PBE0-D3(BJ)//ωB97X-D3(BJ) gives the gas-phase dissociation IrMe2 → IrMe + CH3 (remark: not checked against measurements) a bond dissociation energy (BDE) at 0 K of 2.69 eV.

PBE0-D3(BJ)//ωB97X-D3(BJ) predicts that the gas-phase dissociation CCl3O → CCl3 + O (parent molecule: trichloromethoxy radical) (remark: not checked against measurements) has a bond dissociation energy (BDE) at 0 K of 3.62 eV.